First-principles data

A Si atom (bonded to 4 O at 1.56 to 1.77 Å; 2.6 Å from the defect's centre; 3.9 Å into the amorphous SiO2 from the interface) at an O vacancy (charge +2; 4.8 Å into the amorphous SiO2 from the interface) in a stack of amorphous Al2O3 on amorphous SiO2 was studied in hybrid DFT (HSE06) (remark: one small model of the interface; atoms move off their sites), where its ground-state intrinsic atomic orbital charge q_IAO of Si equals 1.86 e. A Si atom (bonded to 4 Si at 2.34 to 2.37 Å; 3.8 Å from the defect's centre; 6.5 Å into the Si from the other interface) at a Si vacancy (charge 0; 8.6 Å into the Si from the interface) in a stack of SiO2 on Si(110) was studied in hybrid DFT (HSE06) (remark: one small model of the interface), where its ground-state intrinsic atomic orbital charge q_IAO of Si equals 0.00 e. Within hybrid DFT (HSE06), a Si atom (bonded to 1 O at 1.62 Å, 1 N at 1.84 Å and 2 Si at 2.41 to 2.44 Å; bonded to the added N; 0.8 Å into the Si from the interface) at a Si dangling bond (backed by three Si) with N in place of the Si (charge 0; 1.2 Å into the Si from the interface) in a stack of HfO2 on Si(001) (remark: one small model of the interface) is found to have a ground-state intrinsic atomic orbital charge q_IAO of Si of 0.94 e. A Si atom (bonded to 1 O at 1.65 Å, 2 Si at 2.32 to 2.35 Å and 1 Sb at 2.63 Å; bonded to the added Sb; 0.6 Å into the Si0.75Ge0.25 from the Si0.75Ge0.25/SiO2 interface at the channel's lower face) at a Si dangling bond (backed by two Ge and one Si) with Sb in place of the Si (charge 0; 0.2 Å into the Si0.75Ge0.25 from the Si0.75Ge0.25/SiO2 interface at the channel's lower face) in a stack of HfO2/SiO2 dielectric stack on the (001) surface of Si0.75Ge0.25 constrained in plane to the Si lattice constant was studied in hybrid DFT (HSE06) (remark: one small model of the interface; the alloy is an ordered stand-in), where its ground-state intrinsic atomic orbital charge q_IAO of Si equals 0.57 e. Within hybrid DFT (HSE06), a Si atom (bonded to 2 O at 1.62 to 1.79 Å and 2 C at 1.82 to 1.83 Å; 1.7 Å from the defect's centre; 0.8 Å into the 4H-SiC from the interface) at a C vacancy (charge +2; 0.8 Å into the 4H-SiC from the interface) in a stack of 4H-SiC(11-20) with an overlayer of SiO2 (remark: one small model of the interface; atoms move off their sites) is found to have a ground-state intrinsic atomic orbital charge q_IAO of Si of 1.45 e. Within HSE06 on HSE06+D3(BJ) geometries, a Si atom (bonded to 3 O at 1.63 to 1.65 Å and 1 Si at 2.43 Å; 1.4 Å from the defect's centre; 7.1 Å into the amorphous SiO2 from the interface) at an O vacancy (charge 0; 7.6 Å into the amorphous SiO2 from the interface) in a stack of a-SiO2 on monolayer MoS2 (remark: one small model of the interface) is found to have a ground-state intrinsic atomic orbital charge q_IAO of Si of 1.37 e.